Calculated properties

According to DFT (r2SCAN), monoclinic PoTe$_2$O$_6$ [P2$_1$/c] has an ε$_{inf}$ of 6.27.

According to DFT (r2SCAN), orthorhombic SrSi$_6$N$_8$ [Imm2] has a ρ$_{calc}$ of 3.47 g/cm^3, an energy above the lowest-energy combination of other phases of -4 meV/atom and a cohesive energy (E$_{coh}$) of 5.84 eV per atom.

According to r²SCAN+rVV10, orthorhombic bismuth oxyiodate [Pca2$_1$] has a lowest optical phonon frequency at Γ of 48 cm-1, a frequency of the highest optical mode at the Γ point (LO–TO splitting included) of 779 cm-1 and a smallest eigenvalue of the total (electronic + ionic) static dielectric tensor of 17.53.

According to DFT (r2SCAN), ThOs3Si2 [P6/mmm] has a calculated electronic band gap of 0.00 eV.

At the DFT (r2SCAN) level, orthorhombic LiHoIn$_2$ [Cmcm] shows a ΔE$_f$ of -0.52 eV per atom.

According to DFT (r2SCAN), SnClF [Pnma] has a calculated Kane energy at the minimum direct band gap of 0.08 eV.

At the r²SCAN+rVV10 level, CsLa3O2N2 [Cm] shows a volume of 19.7 Å³ per atom.

At the G0W0 from r²SCAN level, orthorhombic PtHfO$_4$ [Cmmm] shows a lowest direct QP gap from one-shot GW starting from r2SCAN of 2.34 eV and a difference between the direct and fundamental band gaps (G0W0 from r2SCAN) of 0.00 eV.

According to r²SCAN+rVV10, monoclinic LaICl$_2$ [P2$_1$/m] has a ρ$_{calc}$ of 4.74 g/cm^3, an energy above the lowest-energy combination of other phases of -8 meV/atom and a cohesive energy (E$_{coh}$) of 4.59 eV per atom.

At the r²SCAN+rVV10 level, hexagonal antiperovskite Ba3SbN [P63/mmc] shows a maximum eigenvalue of the hole effective-mass tensor of 0.51 mₑ, an energy separation to the next band at the valence band maximum of 0.22 eV, a closest approach in energy of the next band to the lowest conduction band in the vicinity of the CBM of 0.00 eV, a closest approach in energy of the top valence band to the next lower band around the VBM of 0.15 eV and a limited electron DOS mass of 0.75 mₑ.

At the DFT (r2SCAN) level, tetragonal LaRu$_4$Ir$_4$Ga$_8$ [I4/mmm] shows a net magnetization of 0.00 μ_B/atom.

According to optB86b-vdW, tetragonal BaIr$_2$P$_2$ [I4/mmm] has a ρ$_{calc}$ of 9.82 g/cm^3, an energy above the lowest-energy combination of other phases of 16 meV/atom and a density of states at the Fermi level of 0.54 per eV per atom.

According to r²SCAN+rVV10, K3RhH4F10 [P-1] has a ΔE$_f$ of -2.24 eV per atom.

According to DFT (r2SCAN), cubic beryllium telluride [F-43m] has an electron DOS mass of 1.051 mₑ, an effective electron mass m$_n$* in the direction of lowest mass of 0.37 mₑ, an electron effective mass in the heaviest direction of 0.37 mₑ, a CB to CB+1 separation ΔE at the CBM k-point of 0.65 eV, a valence-band DOS effective mass of 1.376 mₑ and a minimum eigenvalue of the hole effective-mass tensor of 0.407 mₑ.

According to DFT (r2SCAN), tetragonal LiAl$_3$ [P4/mmm] has a line resistivity at 8 nm linewidth and 300 K (square cross-section, r2SCAN) of 9.5 μΩ·cm.

At the DFT (r2SCAN) level, trigonal copper(I) chloride [P3$_1$21] shows a net magnetization of 0.00 μ_B/atom.

At the DFT (r2SCAN) level, PdIBr [P21/c] (gap: HSE06, wavelength: 589, thickness: 500) shows a calculated Kane energy at the minimum direct band gap of 0.67 eV.

At the r²SCAN+rVV10 with independent particles and HSE06's gap, where absorption reaches 1 per μm level, vacancy-ordered double perovskite cesium hexachlorostannate shows an E(α = 1 μm⁻¹) of 4.30 eV.

According to r²SCAN+rVV10, tetragonal LaRu$_2$Ge$_2$ [I4/mmm] has a net magnetization of 0.00 μ_B/atom.

According to DFT (PBE), rhombohedral LuCuHgSe$_3$ [R3m] has a volume of 25.7 Å³ per atom.

According to DFT (r2SCAN), hexagonal LiMnSe$_2$ [P-6m2] has a degree of spin polarization of the current of 77 %, a lowest plasma frequency ω$_p$ along any direction of 2.03 eV, an ω$_p$ (maximum over directions) of 4.80 eV, a product of bulk resistivity and electron mean free path of 26.0 10⁻¹⁶ Ω m², a best-axis resistivity scaling figure of merit ρ$_0$ × λ of 14.1 10⁻¹⁶ Ω m² and a worst-axis ρλ product of 45.4 10⁻¹⁶ Ω m².

At the DFT (r2SCAN) level, rhombohedral indium gallium zinc oxide [R3m] shows a static dielectric constant of 10.6.

At the DFT (r2SCAN) level, orthorhombic MgPt$_3$O$_6$ [Cmmm] shows an average electron effective mass of 2.36 mₑ.

According to r²SCAN+rVV10, orthorhombic Cs$_2$LiInBi$_2$ [Ibam] has a calculated electronic band gap of 0.57 eV.